Simulation summary

Formula  Symmetry  Case  Method  Remark  Result
L12 CrPd3  Pm-3m, cubic  [110]–[001] shear strain: +6.75%  DFT-PBEsol  not the ground state  computed band gap 0.00 eV
cesium sodium lithium antimonide CsNaLiSb  R3m, rhombohedral  -  DFT (LDA)  -  energy of formation -0.50 eV/atom
Ta-V-Sn compound Ta5VSn6  C2/m, monoclinic  -  PET-MAD-S 1.6 (machine-learned potential)  -  transverse speed of sound in a polycrystal 2.570 km/s; elastic Debye temperature 301.2 K
calcium scandium copper telluride CaScCuTe3  P2_1/m, monoclinic  -  DFT-r2SCAN  -  hole mass (harmonic mean over directions) 0.413 m_e